At the PBEsol+D3(BJ) level, beta-tetrathiafulvalene (C6H4S4) (remark: doubtful) shows an average electron effective mass of 3.10 m_0.

According to DFT (r2SCAN), F1 Si1 Sr1 in R-3m, rhombohedral has an average electron effective mass of 0.29 m_0.

According to DFT (LDA), O9 P2 Ti2 in P21/c, monoclinic (+1.6% strain along [010], no Poisson relaxation) (remark: doubtful) has an average electron effective mass of 4.81 m_0.

At the LAK level, Mg2 Pb3 S3 Se2 in Imm2, orthorhombic shows an average electron effective mass of 0.35 m_0.